interstitial Ag in amorphous La2Si2O7, lowest-energy site per supercell, averaged over supercells | r2SCAN+rVV10 on r2SCAN geometries (remark: not checked against measurements; a learned potential made the glass) | (+2/+1) thermodynamic transition level above the valence band edge 0.48 eV | (+1/-1) thermodynamic transition level above the valence band edge 3.38 eV
cubic GaSb (space group F-43m, #216), primary knock-on gallium atom, single 15.7 eV recoil along [-1 -0.72 0.65] in a 144-atom cell at 0 K, 4-fold Sb coordination, launched 11° from the vector to a bonded neighbour, initial line of flight passing 0.5 Å from the Sb atom 2.6 Å ahead | r2SCAN molecular dynamics (remark: the pseudopotentials are a few % off in the closest collision) | distance of the primary knock-on atom (PKA) from its initial position at 6.44 fs 0.42 angstrom | distance of the primary knock-on atom (PKA) from its initial position at 8.21 fs 0.53 angstrom | distance of the primary knock-on atom (PKA) from its initial position at 11.93 fs 0.75 angstrom | distance of the primary knock-on atom (PKA) from its initial position at 19.01 fs 1.06 angstrom | distance of the primary knock-on atom (PKA) from its initial position at 28.6 fs 1.15 angstrom | distance of the primary knock-on atom (PKA) from its initial position at 40 fs 1.11 angstrom
hexagonal GaN, As-for-N substitution next to a Mn-for-Ga substitution, charge -1, spin 5/2, about C3v symmetry, nucleus: Mn with 3 N at 2.05 Å and 1 As at 2.35 Å, part of the defect and with the most spin | r2SCAN on HSE06 geometries | atomic spin population (Voronoi partitioning) 4.350 electrons
V_O with NH added near the interface between amorphous SiO2 and β-Ga2O3(-201), 1.0 Å into β-Ga2O3 from interface 1 | hybrid DFT (HSE06) (remark: one site in one model; the passivant doesn't stay bonded at the defect; includes a wider rearrangement of the stack; an unsure charge correction; not checked against measurements) | binding energy (positive if bound) relative to a free NH radical (Fermi level at the VBM of β-Ga2O3) 9.62 eV
amorphous In-Ga oxide (In:Ga = 1:2), In atom (bonded to 5 O at 2.03 to 2.23 Å), defect-free, quenched sample 7 | HSE06 on r2SCAN geometries (remark: such values missed their lab check, which had only other elements; a learned potential made the glass) | ¹¹⁵In C_Q -305 MHz
MoF6 adsorbed on bare wurtzite-phase ZnO(10-10), coverage 0.75 per nm², reacted: split into MoOF5 (with O from the surface, on Zn) and F (on Zn), 1 Mo-F bond opened | HSE06-D3//r2SCAN+rVV10 (remark: not checked against measurements; other products may be lower) | reaction energy for chemisorption from the gas, with reaction at the surface (negative = exothermic) -3.17 eV
OsAl (space group Pm-3m), Na on Al's site, rich limits set by the pure elements or spontaneous vacancies, ignoring other compounds | optB86b-vdW on r2SCAN geometries (remark: not checked against measurements) | heat of solution of bulk sodium at the Os-rich limit 3.82 eV | heat of solution of bulk sodium at the Al-rich limit 4.56 eV
NiSi2 (space group Fm-3m), fluorite-type structure, in tension along [100], other stresses relaxed | RPBE | σ_true (tension, ε = 1%) 0.63 GPa | σ_true (tension, ε = 2.5%) 1.68 GPa | σ_true (tension, ε = 5%) 3.71 GPa | σ_true (tension, ε = 7.5%) 5.53 GPa | σ_true (tension, ε = 10%) 7.34 GPa | σ_true (tension, ε = 12.5%) 9.22 GPa
pristine Ta(110), O atom (in CH2O; bonded to C, and to 2 Ta of the surface) of the adsorbed product of the step OMe* → H2C=O* + H* (earlier: OMe is adsorbed alone), coverage = 0.81/nm2 | RPBE ΔSCF on r2SCAN+rVV10 geometries (remark: the product may have lower forms) | O 1s BE (vs. E_F, one-point calibration to experiment) 531.52 eV
4H-SiC (space group P63mc), Mo on Si's site, 4H polytype, charge +1, spin 1/2, on the quasi-cubic site of Si, about Cs symmetry, nucleus: Si with 4 C at 1.88 to 1.90 Å, 3.18 Å from the atom with the most spin, mean of 6 alike | DD-PBE0 on HSE06 geometries (remark: the isotropic part lacks core polarization) | isotropic hyperfine interaction with the ²⁹Si nucleus -38.3 MHz | anisotropic HF interaction constant b for ²⁹Si (defined by A∥ = a + 2b) -2.75 MHz
amorphous HfO2 with 6.7 OH per nm², band of the Hf-O stretch of OH bonded to two Hf (one mode per cell) at the reacting site before the step O-H* + O-HfCl3* → (O)2HfCl2* + HCl (earlier: HfCl4 binds at O-H and loses Cl as HCl), 1.2 nm² cell | r2SCAN+rVV10 (remark: not checked against measurements; one small patch, and a learned potential made the glass; less sure, as it couples to atoms that were held) | absolute IR intensity A per cell (E-field perpendicular to the surface) 2.8 km/mol
amorphous In-Ga-Zn oxide (In:Ga:Zn = 2:3:1), 24 In atoms, defect-free, quenched sample 5 | DFT (r2SCAN) (remark: such values missed their lab check, which had only other elements; a learned potential made the glass) | mean absolute ¹¹⁵In quadrupolar coupling constant C_Q over all sites 198 MHz | ¹¹⁵In QCC C_Q (mean magnitude over the 8 atoms with an oxygen coordination number of 5) 201 MHz | ¹¹⁵In QCC C_Q (mean magnitude over the 16 atoms with an oxygen coordination number of 6) 197 MHz
an antiparallel bilayer of CdCl2 in AbC CbA stacking, sites lettered from the bottom, anions in capitals | rev-vdW-DF2 (remark: not checked against measurements) | stacking energy with respect to AbC AcB 57.55 meV per unit cell | van der Waals gap (distance between facing atomic planes) 3.607 angstrom
a-InGaZnO (In:Ga:Zn = 5:1:6), Zn atom (bonded to 4 O; 4.00 Å from the defect) at an O vacancy (charge 0; the missing O was bonded to 4 Zn; nearest metals Zn at 1.5 Å, Zn at 1.6 Å, Zn at 1.7 Å, Zn at 2.9 Å and Zn at 3.2 Å) | DFT (r2SCAN) (remark: not checked against measurements; a learned potential made the glass; with the core hole its sign may differ) | initial-state zinc 1s core-electron binding energy minus its mean value in the film without defects 0.26 eV | defect-induced initial-state shift in the Zn 1s binding energy of the same atom 0.11 eV
CH3CH2OH* → CH3CHOH* + H* step on the (111) facet of Ir precovered with 1.9 hfac per nm², 1.61 nm² cell, hfac: hexafluoroacetylacetonate | harmonic transition-state theory on RPBE//rev-vdW-DF2 (remark: the barrier may be too high, as the path starts above the reactants' lowest state) | log10 of the backward rate constant in site⁻¹ s⁻¹ at 300 °C and unit coverages 10.5
lanthanum and vanadium co-doped tetragonal-phase Hf0.5Zr0.5O2 (P42/nmc), at 9.38% and 9.38% of cation sites, respectively, zero pressure, one Hf13Zr13La3V3O64 SQS | r2SCAN+rVV10 (remark: the tetragonal cell is distorted, and is tetragonal only on average) | volumetric mass density 7.697 g/cm^3 | effective polar phonon frequency 240 cm-1
Ge(110), with one F on each top Ge atom, etch step (*Ge)(*GeF)2GeF + HCl(g) → (*Ge)(*GeF)GeClF + *GeHF (HCl breaking the Ge-Ge chain bond), 1.36 nm² cell | HSE06-D3(BJ)//r2SCAN+rVV10 (remark: not checked against measurements) | energy change on adsorption of the intact reactant (negative if bound) -0.28 eV | product energy minus the sum of the isolated reactant energies 0.56 eV
elementary reaction AlCpCl2* → AlCpCl* + Cl* at the Al/Ru-terminated (110) face of RuAl | harmonic transition-state theory on r2SCAN+rVV10//rev-vdW-DF2 (remark: the same calculation in rev-vdW-DF2 missed its lab check on barriers; the slab's lower magnetic state isn't used) | log10 γ at 300 °C, γ = reaction probability per gas-surface collision 0.0
the gas-phase ion-pair formation e⁻ + LaEt2(OH) → LaEt2⁺ + OH⁻ + e⁻ | r2SCAN-D4//ωB97X-D3(BJ) (remark: not checked against measurements) | thermodynamic threshold energy at 0 K 8.21 eV
alpha-Al2O3 (space group R-3c), N on O's site next to Zn on Al's site, charge +1, spin 1/2, about C1 symmetry, nucleus: Al with 5 O at 1.86 to 1.96 Å and 1 N at 2.03 Å, 2.03 Å from the atom with the most spin | PBEsol on HSE06 geometries (remark: this charge is never the stable one; the isotropic part lacks core polarization) | isotropic component of the aluminum-27 hyperfine interaction -18.0 MHz | ²⁷Al anisotropic hyperfine constant b (A∥ = a + 2b) 0.60 MHz
reaction Ru(tmm)(CO)3* → Ru(tmm)(CO)2* + CO* on Ru(10-15) precovered with 8.9 O per nm², 1.69 nm² cell, tmm: trimethylenemethane | RPBE//rev-vdW-DF2 (remark: the layer rearranges into a higher form than its reference, and a lower one may exist; an adsorbed state may be short-lived; the layer has a lower arrangement that the search missed; the barrier may be far too high, as the path may not begin at the reactant's lowest pose; the search may have missed a lower arrangement of the layer) | reaction barrier measured from the adsorbed reactant 0.49 eV
monoclinic (P21/c) Hf0.25Zr0.75O2 with Si on 6.25% of the cation sites, stress-free, one quasi-random Zr23Hf7Si2O64 cell | DFT (LDA) (remark: not checked against measurements; a more distorted form of the stress-free polar phase is lower) | energy referenced to the polar Pca21 structure -29.6 meV per formula unit
9.8 O atoms nm⁻² on initially bare Si0.5Ge0.5(100) with p(2×2) buckled dimers, removal of one surface atom as SiO(g), cell area 1.23 nm² | r2SCAN+rVV10 (remark: not checked against measurements; a rebuilt layer, which a real surface needn't reach; an upper bound; one random arrangement of the alloy) | lowest-energy removal cost among the sites examined, any ligands taken off the surface 4.64 eV
diamond cubic Si, Rh on a lattice site, in the q = -1 charge state | DFT (r2SCAN) (remark: rough, as its electronic state depends on the k-points; its structure depends on the supercell's size) | nearest-neighbor Rh–Si distance 2.28 angstrom | k_stretch(Rh–Si) for the nearest Si 10.2 eV/Å² | distance from Rh to each of its 2nd to 3rd closest Si neighbors 2.29 angstrom | radial force constant k_r between Rh and each of the 2nd to 3rd closest neighbouring Si atoms 8.9 eV/Å² | distance between Rh and its 4th closest Si neighbour 2.32 angstrom | spring constant along the line from rhodium to the 4th closest silicon atom 9.4 eV/Å²
pristine Al(111), ordered monolayer of the carboxylic acid C7H5F9O2 (R-COOH → RCOO* + ½ H2, R = 1H,1H,2H,2H-perfluorohexyl), molecular coverage 2.9 nm⁻², 1 per periodic cell | optB88-vdW on rev-vdW-DF2 geometries (remark: this kind of calculation missed its lab check; such changes were mostly too negative; noisy by about 0.05 eV; a thicker slab binds a little more weakly) | WF shift vs. uncoated substrate -0.50 eV
volume diffusion of silicon in rhodium | DFT-PBEsol (remark: the same calculation in r2SCAN missed its lab check) | total activation energy for diffusion 3.24 eV
Si-terminated HfSi(210) (lattice constants b < c < a) with adsorbed SiH2I | optB88-vdW//rev-vdW-DF2 (remark: the same calculation in rev-vdW-DF2 missed its lab check; some starts fell apart, so it may be short-lived) | formation energy relative to SiH4(g), HI(g) and H2(g) -2.30 eV
Ga2O3 in the amorphous phase, Ga atom (bonded to 4 O; 3.45 Å from the defect) at an O vacancy holding two H (charge 0; as two H on metals; the missing O was bonded to 3 Ga; nearest metals Ga at 1.7 Å, Ga at 2.1 Å, Ga at 2.9 Å, Ga at 3.2 Å and Ga at 3.5 Å) | HSE06 on r2SCAN geometries (remark: such values missed their lab check; a learned potential made the glass) | ⁷¹Ga quadrupolar coupling constant C_Q 21.1 MHz
C on O's site with added H near the interface of amorphous HfO2 on amorphous InGaZnO4, 1.0 Å into the amorphous InGaZnO4 from interface 2 | hybrid DFT (HSE06) (remark: one site in one model; a metastable level; the glass itself may hold the carrier; this method missed its lab check) | Fermi level above the amorphous InGaZnO4 VBM at which charge states +2 and +1 have equal formation energy 2.27 eV | Fermi level above the amorphous InGaZnO4 VBM at which charge states 0 and -1 have equal formation energy 2.12 eV
antipolar orthorhombic (Pbca) HfO2 with Sc on 6.25% of the cation sites and compensating vacancies on 1.56% of the O sites, clamped to the polar phase's (001) plane at +1% biaxial strain, in its own lowest orientation, one quasi-random Hf30Sc2O63 cell | HSE06 on r2SCAN+rVV10 geometries (remark: not checked against measurements) | calculated band gap (counting any defect levels) 5.17 eV
Ni(dmap)2/Si3H8 thermal ALD of NiSi on Ni/Si-terminated NiSi(010) (b < a < c setting), doses: 10 Pa for 2 s then 100 Pa for 10 s, with 5 s purges, dmap: 1-dimethylamino-2-propoxide | a mean-field microkinetic model on rev-vdW-DF2 (worse than guessing on published processes) (remark: this model missed its lab check; growth from the precursor alone may be false; the precursor already loosens a ligand as it lands; the model has no sink for the precursor's carbon, so any that stays limits growth; saturation is unsure, as dense layers rebuild the surface; by-products leave only because the model's crowding weakens their binding; unlimited, CVD-like growth from an endless supply of gas, off the film's composition, with solid C favoured) | net per-cycle Ni growth at 400 °C 180 atoms/nm² | net per-cycle Si growth at 400 °C 360 atoms/nm²
Ti (space group P63/mmc), close-packed steps (A and B in turn) on the (0001) surface, unreconstructed, one layer high | LDA on rescaled PBEsol geometries (remark: not checked against measurements; fitted to a few narrow terraces) | prefactor A of the repulsive energy per unit length A/w² between steps a distance w apart 411 meV Å